low-k OSG hydrolysis in water with NH3 assisting (cluster Si(OSiH3)(OH)2-CH3, Si-C bond broken), extra explicit waters: 3, etchant: 1 M, mechanism: associative
functional: ωB97M-V/C-PCM//B3LYP-D4
remark: this method missed its lab check
free energy of activation ΔG_act (25 °C, max. rise from reactants or any prior minimum): 156.5 kJ/mol
per-bond log10 TST rate (rate in s⁻¹) for 1 M etchant at T = 25 °C: -14.6